Simulation summary

Crystal; Case; Functional; d(Ni–O) in the adsorbate [Å]
Ni(acac) adsorbed on Ni/Si-terminated NiSi(111); acac: acetylacetonate; rev-vdW-DF2; 2.03